formula	symmetry	case	theory	remark	result
tetragonal Hf₆FeNi	No. 139	-	HSE	doubtful: it includes the strain energy of another functional's geometry	formation energy 0.0 eV/atom
tetragonal BaIrGe	No. 129	(100)-oriented surface, 10.5 Å film	LDA	doubtful: it includes the strain energy of another functional's geometry	surface energy 1.0 J/m2
Sr2ZnGeN	P21/m	(010) surface, 9.4 Å film	HSE	-	computed band gap 0.0 eV
CaYSe2F	P4/nmm	-	HSE	-	computed widest gap near the Fermi level 0.484 eV; computed gap between filled and empty levels 0.484 eV
MnFe2Ni2	P4/mmm	-	MS0	-	density of states within about 0.4 eV of the Fermi level 0.680 states/eV per atom; spin polarisation near the Fermi level -50.30 %; largest spin moment on one atom 3.634 μB
trigonal TiSi₂	No. 153	arsenic atom occupying a titanium lattice site, 1 in 9	r2SCAN+rVV10	-	substitution energy 4.3 eV
inverse perovskite Ca₃TlN	-	sodium atom occupying a calcium lattice site, 1 in 24	optB88-vdW	doubtful: it includes the strain energy of another functional's geometry	substitution energy 1.4 eV
tetragonal KLi₂F₃	No. 139	neutral fluorine-site vacancy (4-fold site), 54-atom cell	r²SCAN	-	mean outward shift of the defect site's first shell of neighbours 0.063 Å; largest shift of a host atom 0.156 Å
orthorhombic Ta₂MoVS₈	No. 25	chlorine atom occupying a sulfur lattice site (next to 2 Ta and 1 V), 12.5% Cl	rVV10	-	density of states within about 0.4 eV of the Fermi level 0.493 states/eV per atom; net spin moment of the cell 0.000 μB; largest spin moment on one atom 0.000 μB
hexagonal Co₂AsTe₂	No. 194	nanosheet, 2 layers	r2SCAN+rVV10	-	computed band gap 0.0 eV
tetragonal Zr₂TiCu	No. 123	(110)-oriented surface, 10.8 Å film	HSE	-	work function 3.8 eV
Sr2Zn3Ga4Ge	P-4m2	neutral Sr-on-Zn antisite (4-fold site), 30-atom cell, from the pure elements	HSE	doubtful: it includes the strain energy of another functional's geometry	formation energy 1.4 eV
tetragonal Mg₃ZnIn₂	No. 123	(110)-oriented surface, 4.4 Å film	MACE-MPA-0 (machine-learned potential)	-	surface energy 0.6 J/m2
tetragonal FeCo₄Al₅	No. 123	(110)-oriented surface, 6.0 Å film	GGA-PBEsol	-	mean distance to the nearest neighbour 2.396 Å; distance between the film's outermost nuclei 4.228 Å; shortest distance between two atoms 2.333 Å
monoclinic Rb₂ThCl₂I₄	No. 12	neutral iodine-on-chlorine antisite, 36-atom cell	HSE	-	mean outward shift of the defect site's first shell of neighbours 0.177 Å; largest shift of a host atom 0.370 Å
monoclinic Ti₂Sn₂SSe₇	No. 8	nanosheet, 1 layer	rVV10	-	density of states within about 0.2 eV of the Fermi level 0.204 states/eV per atom
tetragonal BaNi₂Ga₂	No. 139	(100)-oriented surface, 8.3 Å film	HSE	-	work function 3.2 eV
tetragonal SmRh₂Ge₂	No. 139	-	r2SCAN+SOC	-	density of states within about 0.2 eV of the Fermi level 0.832 states/eV per atom; largest spin moment on one atom 5.284 μB; largest orbital moment on one atom, in size 0.701 μB
monoclinic Zr₅TaRu₈AlGa	No. 10	-	HSE	-	computed band gap 0.0 eV
A15 Nb₃Al	No. 223	lithium atom occupying an aluminum lattice site, 25% Li	LAK	-	density of states within about 0.4 eV of the Fermi level 1.203 states/eV per atom
rhombohedral ZnGaAsS	No. 160	(112̄0)-oriented surface, 9.8 Å film	GGA-PBEsol	-	electron affinity 3.9 eV
tetragonal Ag₄Zn₅	No. 139	nickel atom occupying a zinc lattice site (next to 4 Ag and 8 Zn), 1 in 15	HSE12s	-	density of states within about 0.4 eV of the Fermi level 0.249 states/eV per atom
TaIrCoAl	P4mm	neutral Al vacancy, 32-atom cell, from the pure elements	GGA-PBEsol	-	formation energy 3.7 eV
L21 TiCu₂Al	-	chromium atom occupying a titanium lattice site, 1 in 8	HSEsol	-	density of states within about 0.4 eV of the Fermi level 0.287 states/eV per atom; spin polarisation near the Fermi level 12.13 %; net spin moment of the cell 3.508 μB; largest spin moment on one atom 3.802 μB
rhombohedral WPt₅	No. 155	neutral platinum-on-tungsten antisite, 24-atom cell, Pt-rich	PET-OMat-S (machine-learned potential)	-	formation energy -0.3 eV
Co5CuAl6	Cmmm	(010) surface, 6.1 Å film	GGA-PBEsol	-	work function 4.8 eV
hexagonal SrRh₂	No. 194	(101̄0)-oriented surface, 4.7 Å film	r2SCAN+SOC	-	density of states within about 0.2 eV of the Fermi level 1.102 states/eV per atom
trigonal RbLiSnCl₆	No. 149	(112̄0)-oriented surface, 13.0 Å film	HSE	-	ionization energy 7.4 eV
Sr2NiZn2P3	P63/mmc	Au substituting for Zn, 1 in 12	GGA-PBEsol	-	substitution energy 0.9 eV
monoclinic Pt₅Ni₇	No. 12	(001)-oriented surface, 5.5 Å film	HSE	-	computed band gap 0.0 eV
Al2BAs3	-	(010) film, about 11 Å thick (on the ordered crystal's own axes), with P for the outermost As	PBEsol+D3	-	electron affinity 4.1 eV
tetragonal RbLiZnO₂	No. 119	(100)-oriented surface, 5.2 Å film	GGA-PBEsol	-	computed smallest direct gap 1.074 eV